DD-PBE0 on r²SCAN geometries gives interstitial Ga in borosilicate glass at 4 B : 15 Si (charge 0, mean over cells' lowest sites) (remark: not checked against measurements; the glass is a bond-switching model) an insertion energy relative to an isolated Ga atom of -0.07 eV.

transition-state theory on HSE06-D3(BJ)//r²SCAN+rVV10 gives the reaction [C6H4N3]* + HfCl4 → Cl* + [C6H4N3]HfCl3 at a full inhibitor layer of benzotriazole (bound by benzotriazole + OH* → C6H4N3* + H2O; 2.1 per nm²) on a-SiO₂ (4.1 OH/nm²) (1.45 nm² cell, gas at 10 Pa) (remark: not checked against measurements; an unconfirmed saddle; one patch of a glass that a learned potential made; the slab has a lower form; with estimated vibrations) a log10 of the first-order rate constant for reaction of the adsorbed species, in s⁻¹, at 250 °C of -2.1.

r2SCAN predicts that an In atom (bonded to 6 O at 2.00 to 2.40 Å) in amorphous In-Ga oxide (In:Ga = 1:1) (defect-free, quenched sample 4) (remark: such values missed their lab check, which had only other elements; a learned potential made the glass) has a ¹¹⁵In nuclear quadrupole coupling constant (C_Q) of -382 MHz and an asymmetry ηQ of the quadrupole coupling tensor of 0.40.

r²SCAN+rVV10 gives an unsupported 8-cation-layer HfO₂ (112) slab cleaved from the tetragonal P42/nmc phase (indexed on a 3.6 × 3.6 × 5.2 Å cell, bare) (remark: this method missed its lab check; it may have no barrier to the lower form; only metastable) a cation interlayer relaxation Δd_1,2 vs. bulk (counted from the higher-E_vac surface) of -24.0 %, a cation interlayer relaxation Δd_2,3 vs. bulk (counted from the higher-E_vac surface) of 14.9 %, a cation interlayer relaxation Δd_3,4 vs. bulk (counted from the higher-E_vac surface) of -7.1 %, a cation interlayer relaxation Δd_4,5 vs. bulk (counted from the higher-E_vac surface) of 4.4 %, a cation interlayer relaxation Δd_5,6 vs. bulk (counted from the higher-E_vac surface) of -7.2 % and a cation interlayer relaxation Δd_6,7 vs. bulk (counted from the higher-E_vac surface) of 15.1 %.

HSE06 gives a Mg interstitial (Mgᵢ) in wurtzite beryllia in P6₃mc (remark: the carriers may be the host's own; a lower state may be missing; the guest may have taken a host atom's site; a further charge may be stable; this method missed its lab check) a q_min (lowest stable charge state) of 0.00 e.

r²SCAN on HSE06 geometries gives a Sb–vacancy defect pair (Sb(Si)–V(Si)) in silicon (charge -2, spin 1/2, about D3d symmetry, nucleus: Si with 4 Si at 2.36 to 2.38 Å, 3.95 Å from the atom with the most spin, mean of 6 alike) (remark: probably depends on the cell's size; sensitive to the k-mesh) a ∫(ρ↑ − ρ↓) dV over the atom's Voronoi cell of 0.010 electrons.

a mean-field microkinetic model on optB88-vdW//rev-vdW-DF2 (worse than guessing on published processes) gives thermal ALD of TiSi2 on Si-terminated C49-TiSi2(021) (axes a < c < b) from TiBr4, then SiH4, then H2 (doses: 10 Pa for 2 s then 100 Pa for 10 s then 100 Pa for 10 s, with 5 s purges) (remark: this model missed its lab check; some by-products' volatility is assumed; no growth of TiSi2; that may be false, as this functional puts deposition too far uphill) a net number of Si atoms deposited per unit area per cycle at 200 °C of 0.059 atoms/nm² and a net number of Ti atoms deposited per unit area per cycle at 200 °C of 0.029 atoms/nm².

r²SCAN+rVV10 gives tetrakis(dimethylamido)hafnium adsorbed on a full inhibitor layer of benzotriazole (bound by benzotriazole → C6H5N3*; 1.9 per nm²) on clean Ru(0001) (1.57 nm² cell) (remark: not checked against measurements) an energy of molecular adsorption, with negative values meaning bound of -1.40 eV.

r²SCAN ΔSCF on r²SCAN+rVV10 geometries gives an N atom (in C2CoNO3; bonded to O and Co) of reacted Co(CO)3(NO) (split into C2CoNO3 (on Co and Si) and CO (on Co)) on adsorbate-free CoSi₂(111) cut to expose an intact Si-Co-Si sandwich layer (coverage 0.91 per nm²) (remark: not checked against measurements; other products may be lower) a N 1s core-electron binding energy shift (ΔCEBE) from the N with bonded neighbours O and Co in Co(CO)₃(NO) vapour, once the pre-adsorption work function is added to the surface value of -2.78 eV, an initial-state part of the N 1s shift (relative to N bonded to O and Co in gaseous Co(CO)3(NO), after adding the adsorbate-free surface's work function) of 0.53 eV and a final-state (screening) part of the N 1s shift (relative to N bonded to O and Co in gaseous Co(CO)3(NO), after adding the adsorbate-free surface's work function) of -3.31 eV.

LDA predicts that the tetragonal (P42/nmc) phase of ZrO₂ with cation-site Y on 6.25% of cation sites and anion-site F on 3.12% of anion sites (stress-free, one quasi-random Zr30Y2O62F2 cell) (remark: not checked against measurements) has a shortest pseudocubic lattice parameter of 5.049 Å, an intermediate-length cell edge in the pseudocubic setting of 5.052 Å and a longest cell edge in the pseudocubic setting of 5.124 Å.

PBEsol gives wurtzite AlN with La on 8.33% of the cation sites ((0001) film at -3% biaxial strain, one quasi-random Al44La4N48 cell, uniform polarization reversal through the layered hexagonal structure) (remark: not checked against measurements) a switching barrier Eb of 561.2 meV per formula unit, a ΔE between final and initial polarization states, E_final − E_initial, with dopants kept on their original sites of 0.3 meV per formula unit and a spontaneous polarisation along c, taken as half the switched charge of 141.2 μC cm⁻².

optB88-vdW//rev-vdW-DF2 predicts that the bond scission of adsorbed SiH₂Cl that gives SiHCl* and H* on iridium (111) (remark: not checked against measurements) has a reaction energy at infinite separation of the adsorbed species of -0.84 eV.

ωB97M-V/SMD//B3LYP-D4 with no outer waters predicts that [VOF₅]2− in water (octahedral, singlet) has a partial charge on V from IAO population analysis of 1.65 e, an IAO charge per coordinated F (avg.) of -0.63 e and a partial charge of the oxo oxygen in the intrinsic atomic orbital basis of -0.50 e.

r2SCAN predicts that an In atom (bonded to 5 O; 3.44 Å from the defect) at interstitial H (charge -1; as H on metal; nearest metals In at 1.8 Å, In at 1.9 Å, In at 3.2 Å, In at 3.3 Å and In at 3.4 Å) in In₂O₃ in the amorphous phase (remark: not checked against measurements; a learned potential made the glass; usually not the lowest form at this charge; includes a lasting rearrangement of the glass; without the cell's charged background, about 0.2 eV higher per unit of positive charge; with the core hole its sign may differ) has an initial-state In 1s core-level binding energy shift relative to the In average in the defect-free film of 0.32 eV and a change in the atom's initial-state In 1s binding energy on introducing the defect of 0.27 eV.

r²SCAN with HSE06 band edges predicts that a Si atom occupying an O lattice site (Si(O)) in YAG (yttrium aluminum garnet) (remark: an unsure finite-size correction; such peaks were too low in GaN) has a luminescence band maximum for radiative capture of a hole by the defect with charge +2 of 2.01 eV.

PBEsol predicts that wurtzite-type Ga₀.₇₅Sc₀.₂₅N containing O at 6.25% of anion sites and charge-balancing cation vacancies at 2.08% of cation sites (stress-free, one quasi-random Ga35Sc12N45O3 cell, single domain) (remark: not checked against measurements) has a piezoelectric stress coefficient e33 of 1.49 C m⁻², a piezoelectric stress coefficient e31 of -0.58 C m⁻², a piezoelectric stress coefficient e15 of -0.27 C m⁻² and an e31,f of -1.28 C m⁻².